Q: What does PW6B95-D3(BJ)//ωB97X-D3(BJ) give for the product complex of the gas-phase ligand exchange Ni(CH2CHCH2)Cp + SiCl(CH3)3 → NiCpCl + Si(CH2CHCH2)(CH3)3 (singlet) (remark: not checked against measurements)?
A: The relative enthalpy ΔH at 298 K (isolated reactants taken as zero) is 13.6 kJ mol⁻¹.

Task: estimate the PBE0-D3(BJ)//ωB97X-D3(BJ) result for the reactant complex of the gas-phase ligand exchange TiH2Br2 + BH3 → TiH3Br + BH2Br (singlet) (remark: not checked against measurements).
Answer: relative enthalpy ΔH at 298 K (isolated reactants taken as zero) -243.7 kJ mol⁻¹